Computed values

We ran HSE06 hybrid DFT on Ti$_{2}$VC$_{3}$ [Immm] and found that its minimum optical phonon frequency ω$_{min}$ at the Γ point (imaginary modes negative) is 231.9 cm⁻¹. When Al3InN4 [P-43m] is calculated with PBE0 (remark: doubtful: it includes the strain energy of another functional's geometry), the mixing energy relative to AlN and InN in the F$\bar{4}$3m structure is 58.69 meV/atom.